DFT results

crystal	case	method	remark	quadrupole coupling C_Q of ¹⁷O [MHz]	field-gradient asymmetry η
amorphous InGaZnO4 (cooled at 3 K/ps)	O atom (bonded to 2 In, 1 Ga and 1 Zn at 1.83 to 2.26 Å), defect-free, quenched sample 2	r2SCAN meta-GGA	such values missed their lab check; a learned potential made the glass	3.89	0.70